crystal	symmetry	case	theory	remark	result	measured
Fe7Ni3	C2/m	interstitial Be	r2SCAN	-	Be binding energy (one added atom) -1.46 eV; relaxation volume Ω$_{rel}$ of an interstitial beryllium atom 10.9 Å3; change in total magnetic moment of the cell on adding one Be atom -1.09 μ_B	-
CsS$_4$Sb$_2$	P-1, triclinic	neutral sulfur vacancy defect (VS), S-rich conditions	r2SCAN+rVV10	-	formation enthalpy 0.65 eV	-
potassium metazirconate (K$_2$ZrO$_3$)	Pnma, orthorhombic	(010) face	r2SCAN	-	specific surface energy 0.49 J/m²	-
bismuth titanate niobate (Bi$_3$TiNbO$_9$)	P2$_1$, monoclinic	(110) face	r2SCAN	-	specific surface energy 0.84 J/m²	-
α-lithium metagallate	R-3m, rhombohedral	-	r2SCAN	-	mass density 5.13 g/cm³; energy relative to the most stable decomposition products 38 meV/atom; cohesive energy per atom 4.70 eV atom⁻¹	LiGaO2 (orthorhombic, point group mm2, Pna21): density = 4.187 g/cm³ (single crystal)
V2Te2O9	Fdd2	-	r2SCAN	-	mass density 4.80 g/cm³; energy relative to the most stable decomposition products -2 meV/atom; cohesive energy per atom 4.86 eV atom⁻¹	-
Zr$_6$CoGa$_2$ intermetallic	P-62m, hexagonal	-	r2SCAN	-	ΔH$_f$ -0.41 eV atom⁻¹	-
vanadium gallium tin carbide V$_4$GaSnC$_2$	P-6m2, hexagonal	-	r2SCAN	the magnetic order is undecided	net magnetization 0.00 μB per atom	-